Computed values

1. RbGdSe4 in No. 125: r²SCAN with spin–orbit coupling mL(Gd) with spins along the c direction 0.015 Bohr magnetons, local orbital moment on Gd for spin quantisation along the a axis 0.019 Bohr magnetons
2. CaAuIn4 in No. 63: r2SCAN size of the Au NMR quadrupolar coupling CQ 46.5 MHz, highest Au NQR frequency 23.4 MHz